Computed values

## B19 NbPt, shear strain of +4.5% between the [001] and [100] directions
DFT (PBEsol) results
near-Fermi-level density of states (DOS, window half-width ≈ 0.2 eV): 0.835 states/eV per atom
average electron speed at the Fermi level: 4.025 10⁵ m/s
total energy per atom referenced to zero strain: 11.82 meV per atom
shear stress σ$_{s}$: 5.212 GPa

## In5GaN3As3 (P3m1), at 10 GPa
MACE-MPA-0 (machine-learned potential) results
cell volume per atom: 16.1 A^3/atom

## delta-GaSe (P63mc), +1.5% shear strain between [1-100] and [11-20]
CHGNet 0.3.0+D3(BJ) (machine-learned potential) results
total energy per atom referenced to zero strain: 0.096 meV per atom
shear stress σ$_{s}$: 0.116 GPa

## Li$_{2}$MgCdP$_{2}$ (P$\bar{4}$m2)
HSE06 hybrid DFT results
theoretical band gap E$_{g}$: 2.07 eV

## Mn$_{5}$Pt$_{3}$ (P4/mmm)
r2SCAN meta-GGA results
theoretical band gap E$_{g}$: 0.00 eV

## Ge$_{2}$HgS$_{2}$Te (P$\bar{3}$m1), at 4.5 gigapascals
DFT (PBEsol) results
near-Fermi-level density of states (DOS, window half-width ≈ 0.2 eV): 0.193 states/eV per atom

## Y$_{2}$FeC (Immm), (001) biaxial strain, ε$_{∥}$ = +1%, ε$_{⊥}$ = 0
DFT (PBEsol) results
near-Fermi-level density of states (DOS, window half-width ≈ 0.2 eV): 0.814 states/eV per atom
average electron speed at the Fermi level: 2.884 10⁵ m/s
spin polarization P close to the Fermi level: 5.44 %
maximum atom-resolved spin moment: 0.917 μB
total energy per atom referenced to zero strain: 3.201 meV per atom
mean biaxial stress (tension positive): 2.495 GPa

## NaUSe4 (R-3m)
r2SCAN meta-GGA results
near-Fermi-level density of states (DOS, window half-width ≈ 0.2 eV): 1.067 states/eV per atom